First-principles data

1. H_O in a-InGaZnO$_4$ (cooling rate 270 K/ps): HSE06 hybrid DFT (remark: a learned potential made the glass; not checked against measurements; the RPA puts such levels lower in energy; leaves out sites that trap nothing; some of its traps are shallow in r2SCAN, and may ionise in a larger cell) SD of the (+1/-1) CTL over sites 0.39 eV, site-to-site variation (standard deviation) of the +1/-1 level, after any energetically favourable hop at each charge 0.34 eV